According to LDA, ZrV2S4Se2 (P-3m1) has a magnetic moment of 0.13 μB/atom.
According to HSE06+D3(BJ), TiSTe (P-6m2, hexagonal) (at p = 3 GPa) has a magnetic moment of 0.04 μB/atom.
At the GGA-PBEsol level, L12 MnNi3 (Pm-3m) (-1% uniaxial strain along [001]) shows a magnetic moment of 1.13 μB/atom. Experimentally, unstrained MnNi3 (Pm-3m) has a saturation moment per atom of 1.015 μB (ordered, annealed 3 weeks at 470 C, extrapolated to infinite field and 0 K, specific magnetization).
According to HSEsol, W2Co3Cu (R-3m, rhombohedral) (in the unit cell of Nb2Co3Cu) has a magnetic moment of 1.21 μB/atom.
According to GGA-PBEsol, Sc6Cr2InS3 (C2/m, monoclinic) (remark: not the ground state) has a magnetic moment of 0.65 μB/atom.
According to LDA, RhNi2Ag3 (P4/mmm, tetragonal) has a magnetic moment of 0.16 μB/atom.
At the LDA+U+SOC level, InGeCrF6 (P3, trigonal) (in the unit cell of InSnCrF6) shows a magnetic moment of 0.33 μB/atom.
According to HSE, vanadium monoselenide (VSe) (P6_3/mmc, hexagonal) (remark: not the ground state) has a magnetic moment of 1.50 μB/atom.
According to LDA+U, CoFBr (P2_1/m, monoclinic) has a magnetic moment of 1.00 μB/atom.
According to DD-r2SCANH, NaMoTl2F6 (Fm-3m, cubic) (under biaxial strain of +2% in the (111) plane) has a magnetic moment of 0.30 μB/atom.
According to PBEsol+SOC, EuAgSeF (P4/nmm, tetragonal) has a magnetic moment of 1.73 μB/atom.
At the optB88-vdW level, ReFeB2 (Amm2) (on the lattice of MnFeB2) shows a magnetic moment of 0.31 μB/atom.
At the BEEF-vdW level, FeCoSn4 (I422, tetragonal) shows a magnetic moment of 0.40 μB/atom.
According to LDA, IrCoAl2 (Fm-3m, cubic) (in the unit cell of IrRhAl2) has a magnetic moment of 0.00 μB/atom.
According to GGA-PBEsol, ReFePt (P3m1, trigonal) (remark: not the ground state) has a magnetic moment of 0.43 μB/atom.
According to HISS, YVOSe2 (C2/m, monoclinic) has a magnetic moment of 0.40 μB/atom.